DFT results

formula & symmetry & system & functional & remark & result \\
\hline
NiSiO3 & R-3 & -2.25% [0001] uniaxial strain, lateral dimensions fixed & r²SCAN & - & lowest zone-center optical phonon frequency (negative if imaginary) 219.5 cm^-1 \\
NiSc2O (nickel scandium oxide) & R3m & - & PBEsol & - & lowest zone-center optical phonon frequency (negative if imaginary) 141.3 cm^-1 \\
beta-ZrSi & Cmcm & +2% biaxial strain in the (010) plane & MACE-MPA-0 (machine-learned potential) & - & lowest zone-center optical phonon frequency (negative if imaginary) 118.7 cm^-1 \\
CsRbLi2S2 (cesium rubidium lithium sulfide) & P4mm & - & vdW-DF2 & - & lowest zone-center optical phonon frequency (negative if imaginary) 61.32 cm^-1 \\
GaAl2N3 (gallium aluminum nitride) & P6_3mc & at 8 GPa & r²SCAN & - & lowest zone-center optical phonon frequency (negative if imaginary) 84.11 cm^-1; lattice thermal conductivity (κ_xx + κ_yy + κ_zz)/3 at room temperature 191.0 W m-1 K-1; in-plane (⊥ c) lattice thermal conductivity at room temperature 231.1 W m-1 K-1; κ_ph ∥ c at room temperature 110.8 W m-1 K-1; orientation-averaged phonon thermal conductivity at room temperature for isotopically pure material 202.1 W m-1 K-1 \\
GaVO4 (gallium vanadium oxide) & Cmcm & - & PBEsol & - & lowest zone-center optical phonon frequency (negative if imaginary) 148.9 cm^-1; direction-averaged optical dielectric constant 4.454; lattice thermal conductivity (κ_xx + κ_yy + κ_zz)/3 at room temperature 11.75 W m-1 K-1; orientation-averaged phonon thermal conductivity at room temperature for isotopically pure material 11.81 W m-1 K-1; n_∞ (orientational average) 2.110 \\
Y2Ni2GeSi & P-6m2 & - & LDA & - & lowest zone-center optical phonon frequency (negative if imaginary) 69.46 cm^-1 \\
CdZnHg2STe3 & Amm2 & - & PBEsol & - & lowest zone-center optical phonon frequency (negative if imaginary) 21.62 cm^-1 \\
Nb2TiSiC4 & P3m1 & +0.8% uniaxial strain along [11-20] & r²SCAN & - & lowest zone-center optical phonon frequency (negative if imaginary) 88.85 cm^-1 \\
HgZnSeS & Cc & uniaxial strain ε = +2.4% along [010] & MACE-MPA-0 (machine-learned potential) & - & lowest zone-center optical phonon frequency (negative if imaginary) 34.20 cm^-1 \\
InGaAl2N4 & R-3m & -2% uniaxial strain along [0001] & r²SCAN & - & lowest zone-center optical phonon frequency (negative if imaginary) 126.1 cm^-1; lattice thermal conductivity (κ_xx + κ_yy + κ_zz)/3 at room temperature 12.58 W m-1 K-1; in-plane (⊥ c) lattice thermal conductivity at room temperature 13.56 W m-1 K-1; κ_ph ∥ c at room temperature 10.61 W m-1 K-1; orientation-averaged phonon thermal conductivity at room temperature for isotopically pure material 12.62 W m-1 K-1 \\
CdZn4S3Te2 & R3m & at 4 GPa & HSE12s & - & lowest zone-center optical phonon frequency (negative if imaginary) 26.13 cm^-1 \\
WPt3In2 & P4/mmm & - & PET-OMat-S (machine-learned potential) & - & lowest zone-center optical phonon frequency (negative if imaginary) 28.55 cm^-1 \\
InGa4PBi4 & R3m & in the unit cell of InGa4PSb4 & r²SCAN & - & lowest zone-center optical phonon frequency (negative if imaginary) 15.56 cm^-1 \\
Bi2OS2 & P4/nmm & +2% biaxial strain in the (001) plane & rVV10 & - & lowest zone-center optical phonon frequency (negative if imaginary) -50.23 cm^-1 \\
LiIn2SbTe2 & I-4m2 & - & PBEsol & - & lowest zone-center optical phonon frequency (negative if imaginary) 35.33 cm^-1 \\
InGa4P3Sb2 & R3m & biaxially strained by +3% in the (0001) plane & PBEsol & doubtful: differences from other cells or methods may come from unequal k-meshes, smearings or other settings & lowest zone-center optical phonon frequency (negative if imaginary) 36.84 cm^-1 \\
SrYZn intermetallic & P4/nmm & - & PBEsol & - & lowest zone-center optical phonon frequency (negative if imaginary) 65.67 cm^-1 \\
AgAuCl4 (silver gold chloride) & C2/c & biaxially strained by -1% in the (001) plane & PET-OMAD-S+D3(BJ) (machine-learned potential) & - & lowest zone-center optical phonon frequency (negative if imaginary) 28.62 cm^-1 \\
CaSiTeO6 & P-6c2 & uniaxial strain ε = +1.5% along [0001] & r²SCAN & - & lowest zone-center optical phonon frequency (negative if imaginary) 60.56 cm^-1; direction-averaged optical dielectric constant 3.177; n_∞ (orientational average) 1.782; optical birefringence (extraordinary minus ordinary) -0.144 \\
LiYPtPb intermetallic & F-43m & - & PBEsol & - & lowest zone-center optical phonon frequency (negative if imaginary) 105.0 cm^-1 \\
InGa4As5 (indium gallium arsenide) & R3m & - & GFN1-xTB (tight binding) & - & lowest zone-center optical phonon frequency (negative if imaginary) 22.78 cm^-1 \\
ZrPtS2Se2 & P3m1 & in the unit cell of TiPtS2Se2 & rVV10 & - & lowest zone-center optical phonon frequency (negative if imaginary) 35.53 cm^-1 \\
HfIr3 intermetallic & Pm-3m & at 2 GPa & PBEsol & - & lowest zone-center optical phonon frequency (negative if imaginary) 136.3 cm^-1 \\